bare (-111) surface of monoclinic HfO2, surface Hf atom (bonded to 6 O, and to Co of the adsorbate; 1.1 Å below the adsorbate-free surface's top heavy atom) beside intact adsorbed CoCp(CO)2, adsorbate coverage of 0.76 per nm² by r2SCAN+rVV10 -> minimum Hf–O bond length 2.05 angstrom, length of the longest hafnium–oxygen bond 2.26 angstrom, hafnium–cobalt bond distance to the adsorbate 3.35 angstrom